HSE06-D3(BJ)//r2SCAN+rVV10 predicts that the reaction GaCH3(g) + H* → GaH(CH3)* (insertion in a surface bond) at a surface Si atom on H-terminated Si(001)-(2×1) (periodic cell with a 2.36 nm² cross section) (remark: not checked against measurements) has an adsorption energy E_ads of the reactant (negative = exothermic) of -0.81 eV and an E_rxn of the product vs. separated reactants of -1.35 eV.
HSE06-D3(BJ)//r2SCAN+rVV10 with a ωB97M-V cluster correction predicts that the etch step (*O)3SiCl + HF(g) → (*O)2SiClF + *OH (HF breaking the Si-O back bond) on amorphous SiO₂ surface with a coverage of 4.1 OH/nm² (Si site with initial Si-O bond lengths of 1.61, 1.63 and 1.64 Å and Si-Cl of 2.01 Å, cleavage of the 1.64 Å bond, 1.45 nm² surface cell) (remark: not checked against measurements; one patch of a glass that a learned potential made; one site of one small amorphous model; the surface is metastable, as it has a lower form) has an adsorption energy E_ads before reaction (negative = exothermic) of -0.63 eV and a product energy minus the sum of the isolated reactant energies of -1.18 eV.